Simulation summary

monoclinic CoMn2SiO4 (space group Cm) by r2SCAN+U → rms displacement along one axis at 298 K (Co) 0.101 Å, rms displacement along one axis at 298 K (Mn) 0.097 Å, rms displacement along one axis at 298 K (Si) 0.081 Å, rms displacement along one axis at 298 K (O) 0.098 Å
tetragonal Rh4AuZnGa2 (space group P4/mmm), recoil-free γ-ray resonance absorption by gold-197 by r2SCAN meta-GGA → quadrupole splitting (Au) -0.15 mm/s, field gradient Vzz (Au) -1.45 ×10²¹ V/m², field gradient's asymmetry (Au) 0.00
orthorhombic MgCd3O4 (space group Pmmm), substitutional Gd impurity at the Cd site, site 2t at 0.5 0.5 0.24, in the chemical-potential limit that minimizes its formation energy by r2SCAN with HSE06 band edges (remark: further charges may be stable; Its formation energy is below zero at every Fermi level, so either the crystal takes up this defect in bulk, or a competing phase that would limit it isn't listed) → formation energy with Fermi level at valence band top (charge +1) -1.52 eV, formation energy with Fermi level at valence band top (charge 0) -0.23 eV
Mg2IrGa3 (space group P63/mmc), 193Ir Mössbauer spectrum by r2SCAN meta-GGA → quadrupole splitting (Ir) -1.76 mm/s, field gradient Vzz (Ir) -11.4 ×10²¹ V/m², field gradient's asymmetry (Ir) 0.00